Computed values

GeSi3 in P-4m2, interstitial W, an ordered alloy, with the pure elements as reservoirs
functional: r²SCAN with HSE06 band edges
remark: a lower state may be missing; not checked against measurements
formation energy with Fermi level in mid gap: 3.53 eV
most stable charge with Fermi level in mid gap: 0.00 e

HfSiO4 in I41/amd, Ge on Hf's site, with the pure elements as reservoirs
functional: r²SCAN with HSE06 band edges
remark: not checked against measurements
formation energy with Fermi level in mid gap: 9.04 eV
most stable charge with Fermi level in mid gap: 0.00 e

Cu2O in Pn-3m, Na on Cu's site, with the pure elements as reservoirs
functional: r²SCAN with HSE06 band edges
remark: not converged with the cell's size; not checked against measurements
formation energy with Fermi level in mid gap: -1.30 eV
most stable charge with Fermi level in mid gap: 0.00 e

zinc blende AlP, Fᵢ center, with the pure elements as reservoirs
functional: r²SCAN with HSE06 band edges
remark: a lower state may be missing; not checked against measurements
formation energy with Fermi level in mid gap: -2.49 eV
most stable charge with Fermi level in mid gap: -1 e

cubic Sc2O3 in Ia-3, Sn on Sc's site, on the 8a site with 6 O neighbours at a mean 2.12 Å, with the pure elements as reservoirs
functional: rev-vdW-DF2 with HSE06 band edges
remark: not checked against measurements
formation energy with Fermi level in mid gap: 5.37 eV
most stable charge with Fermi level in mid gap: 1 e

sellaite (MgF₂), Ga(Mg) center, with the pure elements as reservoirs
functional: rev-vdW-DF2 with HSE06 band edges
remark: not checked against measurements
formation energy with Fermi level in mid gap: 3.44 eV
most stable charge with Fermi level in mid gap: 1 e

zinc-blende InP in F-43m, W on In's site, with the pure elements as reservoirs
functional: HSE06
remark: a hybrid suits this metal reservoir poorly; not checked against measurements
formation energy with Fermi level in mid gap: 2.40 eV
most stable charge with Fermi level in mid gap: 1 e
formation energy with Fermi level at valence band top (charge +1): 1.70 eV
formation energy with Fermi level at valence band top (charge 0): 2.85 eV

monoclinic HfO2 in P21/c, Y on Hf's site, with the pure elements as reservoirs
functional: rev-vdW-DF2 with HSE06 band edges
remark: not checked against measurements
formation energy with Fermi level in mid gap: 0.71 eV
most stable charge with Fermi level in mid gap: -1 e

4H-SiC in P63mc, Ru on C's site, on the 2a site with 4 Si neighbours at a mean 1.89 Å, with the pure elements as reservoirs
functional: HSE06
remark: a hybrid suits this metal reservoir poorly; not checked against measurements
formation energy with Fermi level in mid gap: 4.88 eV
most stable charge with Fermi level in mid gap: 0.00 e
formation energy with Fermi level at valence band top (charge +2): 3.38 eV
formation energy with Fermi level at valence band top (charge +1): 3.93 eV
formation energy with Fermi level at valence band top (charge 0): 4.88 eV
formation energy with Fermi level at valence band top (charge -1): 7.71 eV

β-Ga2O3 in C2/m, Zr on Ga's site, on the 4i site with 6 O neighbours at a mean 2.00 Å, with the pure elements as reservoirs
functional: rev-vdW-DF2 with HSE06 band edges
remark: not checked against measurements
formation energy with Fermi level in mid gap: -4.55 eV
most stable charge with Fermi level in mid gap: 1 e

tetragonal PbTiO₃ in P4mm, No. 99, Si(O) center, on the 1b site with 1 Ti neighbours at a mean 1.76 Å, with the pure elements as reservoirs
functional: HSE06
remark: an unsure finite-size correction; not checked against measurements
formation energy with Fermi level in mid gap: 2.17 eV
most stable charge with Fermi level in mid gap: 6 e
formation energy with Fermi level at valence band top (charge +6): -7.26 eV

ferroelectric orthorhombic ZrO₂, Ru(Zr) center, with the pure elements as reservoirs
functional: rev-vdW-DF2 with HSE06 band edges
remark: not checked against measurements
formation energy with Fermi level in mid gap: 9.03 eV
most stable charge with Fermi level in mid gap: 0.00 e

YAG (Y₃Al₅O₁₂), Moᵢ center, with the pure elements as reservoirs
functional: rev-vdW-DF2 with HSE06 band edges
remark: a lower state may be missing; an unsure finite-size correction; not checked against measurements
formation energy with Fermi level in mid gap: 6.00 eV
most stable charge with Fermi level in mid gap: 3 e

wurtzite AlN, Clᵢ center, with the pure elements as reservoirs
functional: rev-vdW-DF2 with HSE06 band edges
remark: a lower state may be missing; not converged with the cell's size; not checked against measurements
formation energy with Fermi level in mid gap: 6.81 eV
most stable charge with Fermi level in mid gap: 1 e

zinc blende GaP in F4̄3m, No. 216, Mgᵢ center, with the pure elements as reservoirs
functional: r²SCAN with HSE06 band edges
remark: a lower state may be missing; not checked against measurements
formation energy with Fermi level in mid gap: 1.94 eV
most stable charge with Fermi level in mid gap: 2 e

cubic SrTiO₃ in Pm3̄m, No. 221, C(Sr) center, with the pure elements as reservoirs
functional: HSE06
remark: not checked against measurements
formation energy with Fermi level in mid gap: 4.93 eV
most stable charge with Fermi level in mid gap: 2 e
formation energy with Fermi level at valence band top (charge +2): 1.60 eV